DFT results

PBEsol gives MgBeGe2As4 in I-4 a bulk modulus of 65 GPa.